Simulation summary

PBEsol predicts that a (100)-oriented Ru2AlP surface (space group Cmcm) (6.1 Å thick film) has a surface energy of 2.26 J/m².
SevenNet-0 (machine-learned potential) predicts that CdIn4Sb4S (space group R3m) (remark: without LO-TO splitting) has a highest zone-center phonon of 251 cm⁻¹.